Compound	Symmetry	Case	Method	Remark	Electronic density of states near the Fermi level (within about 0.2 eV) [states/eV per atom]
Mg2Ag3In	P-3m1	(11-20) surface, 9.4 Å film	HSE06	doubtful	0.366